PBEsol ΔSCF on r2SCAN+rVV10 geometries run on uncovered (100) face of Si0.5Ge0.5, reconstructed into asymmetric dimers with primitive (2×2) periodicity, F atom (bonded to Si of the surface) of reacted WF6 (split into F5W (on Ge and Si) and F (on Si)), coverage = 0.82/nm2 (remark: not checked against measurements; one random arrangement of the alloy; other products may be lower; less sure, as electrons probably drifted into a level that the hole pulls down) finished: core-level F 1s binding-energy shift (relative to F bonded to W in gaseous WF6) = -3.15 eV
PBEsol ΔSCF on r2SCAN+rVV10 geometries run on bare TiN (100) substrate, F atom (bonded to C, and to Ti of the surface; one of 2 alike) of intact adsorbed hexafluorobutadiene, coverage = 0.86/nm2 (remark: not checked against measurements; partly dissociated, with a bond stretched by over 18%; at best metastable, as a reacted form is lower) finished: core-level F 1s binding-energy shift (relative to F bonded to C in gaseous C4F6, which has several such atoms, after adding the adsorbate-free surface's work function) = -6.44 eV
PBEsol ΔSCF on r2SCAN+rVV10 geometries run on bare anatase-phase TiO2 (101) substrate, F atom (bonded to N; one of 3 alike) of intact adsorbed NF3, coverage = 0.86/nm2 (remark: not checked against measurements; at best metastable, as a reacted form is lower; less sure, as electrons probably drifted into a level that the hole pulls down) finished: core-level F 1s binding-energy shift (relative to F bonded to N in gaseous NF3) = -0.93 eV
PBEsol ΔSCF on r2SCAN geometries run on alpha-beryllium oxide, F_O–F_O pair, charge -2, atom: F with 2 Be at 1.53 to 1.67 Å, part of the defect (remark: such values missed their lab check, which had only other elements) finished: core-level F 1s binding-energy shift (relative to F on O's site at charge +1) = -3.96 eV
HSE06 ΔSCF on r2SCAN+rVV10 geometries run on clean hexagonal La2O3(0001), F atom (in F4S; bonded to S, and to La of the surface; F-S 1.85 Å, F-surface La 2.73 Å) of reacted SF6 (split into F4S (on La) and 2 × F (on La)), coverage = 0.83/nm2 (remark: not checked against measurements; other products may be lower; a little less sure, as it converged slowly) finished: core-level F 1s binding-energy shift (relative to F bonded to S in gaseous SF6) = -5.15 eV
HSE06 ΔSCF on r2SCAN+rVV10 geometries run on bare m-HfO2(-111) surface, F atom (bonded to Si, and to Hf of the surface; F-Si 1.80 Å, F-surface Hf 2.19 Å) of intact adsorbed SiF4, coverage = 0.76/nm2 (remark: not checked against measurements; at best metastable, as a reacted form is lower) finished: core-level F 1s binding-energy shift (relative to F bonded to Si in gaseous SiF4) = -3.79 eV
r2SCAN ΔSCF on r2SCAN+rVV10 geometries run on bare GaN(10-10), F atom (bonded to Mo, and to Ga of the surface; F-Mo 2.10 Å, F-surface Ga 1.95 Å) of intact adsorbed MoF6, coverage 1.01 per nm² (remark: not checked against measurements) finished: core-level F 1s binding-energy shift (relative to F bonded to Mo in gaseous MoF6) = -2.91 eV, initial-state part of the F 1s shift (relative to F bonded to Mo in gaseous MoF6) = -1.46 eV, final-state (screening) part of the F 1s shift (relative to F bonded to Mo in gaseous MoF6) = -1.45 eV
HSE06 ΔSCF on r2SCAN+rVV10 geometries run on hydroxylated (0001) surface of wurtzite ZnO with 5.6 bridging OH groups per nm², F atom (bonded to Zn of the surface) of intact adsorbed ClF3, coverage = 0.92/nm2 (remark: not checked against measurements; the slab has an unscreened polarization field; partly dissociated, with a bond stretched by over 18%; at best metastable, as a reacted form is lower; a bond of the surface opens) finished: core-level F 1s binding-energy shift (relative to F bonded to Cl in gaseous ClF3, 1.71 Å from its heavy neighbour) = -5.44 eV
PBEsol ΔSCF on r2SCAN+rVV10 geometries run on adsorbate-free Al(111), F atom (bonded to Al of the surface; one of 3 alike) of reacted SF6 (split into F3S (with no bond to the surface) and 3 × F (on Al)), coverage = 0.91/nm2 (remark: not checked against measurements; other products may be lower) finished: core-level F 1s binding-energy shift (relative to F bonded to S in gaseous SF6, after adding the adsorbate-free surface's work function) = -6.72 eV
r2SCAN ΔSCF on r2SCAN+rVV10 geometries run on adsorbate-free Cu(111), F atom (bonded to I, and to Cu of the surface; F-I 2.01 Å, F-surface Cu 2.27 Å; one of 2 alike) of intact adsorbed IF5, coverage = 1.14/nm2 (remark: not checked against measurements; partly dissociated, with a bond stretched by over 18%) finished: core-level F 1s binding-energy shift (relative to F bonded to I in gaseous IF5, a mean over 5 such atoms, after adding the adsorbate-free surface's work function) = -4.50 eV, initial-state part of the F 1s shift (relative to F bonded to I in gaseous IF5, a mean over 5 such atoms, after adding the adsorbate-free surface's work function) = -1.22 eV, final-state (screening) part of the F 1s shift (relative to F bonded to I in gaseous IF5, a mean over 5 such atoms, after adding the adsorbate-free surface's work function) = -3.28 eV
r2SCAN ΔSCF on r2SCAN+rVV10 geometries run on CH3–Si(111) with 100% coverage of the atop sites, F atom (bonded to C of the surface) of reacted XeF2 (split into Xe (with no bond to the surface), CH3F (with CH3 from the slab, with no bond to the surface) and F (on Si)), coverage = 0.87/nm2 (remark: not checked against measurements; other products may be lower) finished: core-level F 1s binding-energy shift (relative to F bonded to Xe in gaseous XeF2) = 0.01 eV, initial-state part of the F 1s shift (relative to F bonded to Xe in gaseous XeF2) = -0.13 eV, final-state (screening) part of the F 1s shift (relative to F bonded to Xe in gaseous XeF2) = 0.14 eV
r2SCAN ΔSCF on r2SCAN+rVV10 geometries run on hydroxylated (111)-oriented MgO slab with 13.1 bridged OH groups per nm², F atom (in CF; bonded to C) of reacted CF2 (split into CHFO (with OH from the slab, with no bond to the surface) and F (on Mg)), coverage = 1.09/nm2 (remark: not checked against measurements; other products may be lower; less sure, as electrons probably drifted into a level that the hole pulls down) finished: core-level F 1s binding-energy shift (relative to F bonded to C in gaseous CF2) = -4.51 eV, final-state (screening) part of the F 1s shift (relative to F bonded to C in gaseous CF2) = -1.44 eV
PBEsol ΔSCF on r2SCAN+rVV10 geometries run on bare AlN(10-10), F atom (bonded to C; F-C 1.30 Å; one of 2 alike) of intact adsorbed hexafluorobutadiene, coverage 1.08 per nm² (remark: not checked against measurements; at best metastable, as a reacted form is lower) finished: core-level F 1s binding-energy shift (relative to F bonded to C in gaseous C4F6, F-C 1.31 Å) = -1.26 eV
r2SCAN ΔSCF run on ordered Hf0.5Zr0.5O2 (Pc), F_O–Y_Hf pair, polar orthorhombic phase, Hf and Zr in alternate (001) planes, charge 0, on the O site with 2 Hf at 2.04 to 2.13 Å and 1 Zr at 2.17 Å, atom: F with 1 Y at 2.20 Å, 1 Hf at 2.22 Å, 1 Zr at 2.22 Å and 6 O at 2.41 to 2.77 Å, part of the defect (remark: such values missed their lab check, which had only other elements) finished: core-level F 1s binding-energy shift (relative to F on O's site at charge +1) = -0.16 eV, initial-state part of the F 1s shift (relative to F on O's site at charge +1) = -0.25 eV, final-state (screening) part of the F 1s shift (relative to F on O's site at charge +1) = 0.09 eV
HSE06 ΔSCF on r2SCAN+rVV10 geometries run on bare In0.5Ga0.5As (110) substrate, F atom (bonded to Ga of the surface) of reacted ClF3 (split into Cl (on As and In), F (on Ga), F (on In) and F (on Ga and In)), coverage = 0.69/nm2 (remark: not checked against measurements; the alloy is an ordered stand-in; other products may be lower) finished: core-level F 1s binding-energy shift (relative to F bonded to Cl in gaseous ClF3, a mean over 3 such atoms) = -4.79 eV
r2SCAN ΔSCF on r2SCAN+rVV10 geometries run on adsorbate-free Mo(110), F atom (bonded to Ti, and to Mo of the surface; one of 3 alike) of intact adsorbed TiF4, coverage = 0.89/nm2 (remark: not checked against measurements) finished: core-level F 1s binding-energy shift (relative to F bonded to Ti in gaseous TiF4, after adding the adsorbate-free surface's work function) = -3.74 eV, initial-state part of the F 1s shift (relative to F bonded to Ti in gaseous TiF4, after adding the adsorbate-free surface's work function) = -0.72 eV, final-state (screening) part of the F 1s shift (relative to F bonded to Ti in gaseous TiF4, after adding the adsorbate-free surface's work function) = -3.02 eV